compound & symmetry & theory & remark & formation energy per atom [eV per atom] & measured \\
\hline
monoclinic Na$_{3}$SiTe$_{3}$ & C2/m & r²SCAN & - & -0.81 & - \\
tetragonal ordered Pt$_{2}$Ge$_{0.5}$Si$_{0.5}$ & P4/mmm & MS-B86bl & doubtful: it includes the strain energy of another functional's geometry & -0.60 & - \\
TiMo2 & P63/mmc & HSE06 & - & 0.04 & - \\
monoclinic Ge$_{2}$Sn$_{2}$S$_{3}$Te & Cm & GAM & doubtful: it includes the strain energy of another functional's geometry & -0.06 & - \\
tetragonal Ca$_{4}$Hf$_{3}$O$_{10}$ & I4/mmm & PBEsol & - & -3.27 & - \\
P2S3 & P21/c & LDA & doubtful: it includes the strain energy of another functional's geometry & -0.23 & P2S3 (phase not stated): formation enthalpy = -19.2 kcal/mol (relative to white phosphorus) \\
Au2In3Sn2 & I4mm & r²SCAN & doubtful: it includes the strain energy of another functional's geometry & -0.01 & - \\
hexagonal hafnium(IV) selenide (HfSe$_{2}$) & P6$_{3}$/mmc & optPBE-vdW & - & -1.19 & - \\
trigonal Hf$_{2}$Ni$_{4}$ZnAl & P$\bar{3}$m1 & LDA & - & -0.60 & - \\
BiNb2Te3 & P-3m1 & MACE-MPA-0 (machine-learned potential) & doubtful: it includes the strain energy of another functional's geometry & 0.00 & - \\
orthorhombic Rh$_{6}$CoPt & Cmmm & MACE-MPA-0 (machine-learned potential) & - & 0.02 & - \\
tetragonal UPdBi$_{2}$ & P4/nmm & BLYP & doubtful: it includes the strain energy of another functional's geometry & -0.10 & - \\